Computed values

Q: What does DD-r2SCANH give for Na5LiBi2O8 (Cmmm)?
A: The strong-absorption onset (α = 10 μm⁻¹) is 3.621 eV, the reflectivity R(λ = 589 nm) is 11.36 %, the n at 589 nm is 2.017, the optical extinction coefficient at a wavelength of 589 nm is 0.000, the n at 193 nm is 2.313 and the optical extinction coefficient at a wavelength of 193 nm is 0.261.